| crystal | space group | case | theory | calculated energy gap between occupied and unoccupied states [eV] |
|---|---|---|---|---|
| GeSn3PO7 | P1 | two solute atoms near each other | GGA-PBE | 0.065 |
| ordered Ge0.8Si0.2 | C2/m | neutral vacant Si site, periodic cell with 30 atoms | LDA | 0.000 |